First-principles data

Mn4AlB5 [Pmmm, no. 47]
functional: DFT (r2SCAN)
formation energy: -0.29 eV atom⁻¹